compound & space group & system & expt. & method & remark & result \\
\hline
Ca2Sn3SrTe6 & P-3m1 & - & - & HSE06+D3 & - & formation energy -1.07 eV per atom \\
FeRh2Sc & Fm-3m & neutral iron vacancy defect & - & DFT (r2SCAN) & - & change of the net moment by a vacancy -3.94 μB \\
CuTe2 (copper ditelluride) & P-3m1 & - & - & r2SCAN+rVV10 & - & volume 23.2 Å³ per atom \\
Ba2HfTiO6 & Fm-3m & - & - & DFT (r2SCAN) & - & electronic permittivity by r2SCAN 5.04 \\
Fe2ITh2 & P63/mmc & face: (0 0 1) & - & DFT (r2SCAN) & - & mean surface energy of the equilibrium shape 0.66 J/m²; share of the equilibrium shape on its main form of face 57 %; flatness of the equilibrium shape 2.86; elongation of the equilibrium shape 1; sphericity of the equilibrium shape 0.77; formation energy of a 5 nm particle -0.203 eV per atom \\
rhombohedral lanthanum gallate & R-3c & - & LaGaO3 (perovskite, Pnma): density 7.208 g/cm³ (from unit-cell volume) & DFT (r2SCAN) & - & density 7.23 g/cm³; energy above competing phases -15 meV/atom; cohesive energy 6.02 eV/atom \\
ilmenite-type MgGeO3 & R-3 & - & - & DFT (r2SCAN) & - & magnetic moment 0.00 μB per atom \\
CuMnO4P & Cmcm & - & - & r2SCAN+U & - & formation energy -1.99 eV per atom \\
InIrTi2 & P4/nmm & - & - & DFT (PBEsol) & - & volume 16.9 Å³ per atom \\
SrZn2F6 & P-31m & (11-20) surface & - & DFT (r2SCAN) & - & surface energy 0.63 J/m² \\
Ca3NTe(100) & Pm-3m & - & - & DFT (r2SCAN) & - & surface energy 0.30 J/m² \\
Ga2Al5IrO12 & P-1 & (100) surface & - & DFT (r2SCAN) & - & surface energy 0.78 J/m² \\
Pt2Si3 & P-4m2 & - & - & DFT (r2SCAN) & - & density 8.96 g/cm³; energy above competing phases 291 meV/atom; cohesive energy 5.33 eV/atom; states at Fermi level 0.34 per eV per atom \\
FeRh (iron rhodium) & P4/nmm & (102)-oriented surface & - & DFT (r2SCAN) & - & surface energy 2.21 J/m² \\
B4MgMo & Pbam & - & - & DFT (r2SCAN) & −1.37 eV on another face & adsorption energy of N by r2SCAN -1.76 eV \\
Ga2Se5(20-1) & C2/m & - & - & r2SCAN+rVV10 & - & ionization energy 5.52 eV \\